SrCaCr(PO$_{4}$)$_{2}$ [P$\bar{1}$] | r2SCAN+U | elastic shear modulus: 31.8 GPa | elastic modulus (E): 84.0 GPa | Poisson ratio (ν): 0.32 | volumetric mass density: 3.73 g/cm^3 | B: 72.7 GPa | universal elastic anisotropy index: 2.7
NaCmF$_{4}$ [P3] | HSE06 | calculated bandgap: 7.39 eV
IrSeBr [P3m1] | r2SCAN+rVV10 | DOS effective mass m$_{d}$* of the conduction band: 1.6 m_e | 300 K effective density of conduction-band states N$_{C}$: 5.3e+19 cm^-3 | E$_{CB2}$ − E$_{CB1}$: 0.24 eV | m$_{h}$*: 1.0 m_e | effective hole mass for density of states calculations: 4.3 m_e | effective valence band density of states (300 K): 2.2e+20 cm^-3
MnCr$_{3}$(PO$_{4}$)$_{6}$ [P1] | r2SCAN+U | elastic stiffness constant C$_{11}$: 144 GPa | elastic stiffness constant C$_{12}$: 17.8 GPa | elastic stiffness constant C$_{13}$: 43.9 GPa | elastic stiffness constant C$_{22}$: 137 GPa | elastic stiffness constant C$_{23}$: 45.8 GPa | elastic stiffness constant C$_{33}$: 101 GPa
Ba$_{2}$LaSbO$_{6}$ [R$\bar{3}$] | r²SCAN | average Ba Bader charge: 1.58 e | average La Bader charge: 2.10 e | average Sb Bader charge: 3.02 e | average O Bader charge: -1.38 e
Mg$_{2}$TiNbN$_{4}$ [P2/m] | r²SCAN | real part of the dielectric constant at a wavelength of 633 nm: 7.5 | imaginary dielectric function ε$_{2}$(633 nm): 0.71
UBa$_2$Rb$_3$Se$_6$ [C2/m, #12] | r2SCAN+rVV10 | CBM effective mass: 6.60 m_e
stannous bromide [P6$_{3}$/m] | r2SCAN+rVV10 | first-neighbor distance r(Sn–Br): 2.81 Å